Simulation summary

| Crystal | Symmetry | Case | Functional | Remark | Result |
|---|---|---|---|---|---|
| Hf2FeIn | P4/mmm, No. 123 | (110) surface, 8.6 Å film | HISS | - | N(E) within ~0.2 eV of E_F 0.631 states/eV per atom |
| SrB2C2 | - | (100) film, about 8 Å thick ({110} on the underlying tetragonal axes), with P for the outermost B | r²SCAN | - | N(E) within ~0.2 eV of E_F 0.152 states/eV per atom |
| SrZrPt2 | P4/mmm | - | HSE | - | N(E) within ~0.2 eV of E_F 0.507 states/eV per atom; average band velocity magnitude at E_F 5.298 10⁵ m/s |
| HfGaAl | P4/nmm, No. 129 | - | GGA-PBEsol | - | N(E) within ~0.2 eV of E_F 0.380 states/eV per atom |
| La6NO5 | C2/m, No. 12 | (010) surface, 16.3 Å film | BEEF-vdW | - | N(E) within ~0.2 eV of E_F 0.639 states/eV per atom |
| BaCoNiP2 | I-4m2, No. 119 | (100) surface, 7.6 Å film | rMS-RPBEl | - | N(E) within ~0.2 eV of E_F 0.577 states/eV per atom |
| TaSnSe2 | P63/mmc, No. 194 | - | v2-sregTM | doubtful | N(E) within ~0.2 eV of E_F 0.403 states/eV per atom |
| Sc4NbCo5 | P4/mmm, No. 123 | - | GGA-PBEsol | - | N(E) within ~0.2 eV of E_F 0.673 states/eV per atom; spin polarization ratio near the Fermi energy 30.55 %; isotropic shear modulus μ (Hill approximation) 57.58 GPa; Hill-averaged Young's modulus 150.8 GPa; elastic modulus C11 212.0 GPa; elastic modulus C12 102.1 GPa |
| Fe3Ni4Ga | I4/mmm, No. 139 | (100) surface, 5.3 Å film | GGA-PBEsol | - | N(E) within ~0.2 eV of E_F 0.902 states/eV per atom; spin polarization ratio near the Fermi energy -60.58 %; maximum local spin moment 2.988 μB |
| Ta3Mo | Pmma | (001) surface, 9.2 Å film | GGA-PBEsol | - | N(E) within ~0.2 eV of E_F 1.018 states/eV per atom |
| TiTa2W2Mo4 | C2/m, No. 12 | (100) surface, 19.2 Å film | HISS | - | N(E) within ~0.2 eV of E_F 0.491 states/eV per atom |
| CoPt2Cu2 | R3m, No. 160 | (11-20) surface, 5.3 Å film | GGA-PBEsol | - | N(E) within ~0.2 eV of E_F 0.821 states/eV per atom; spin polarization ratio near the Fermi energy -51.71 %; maximum local spin moment 1.988 μB |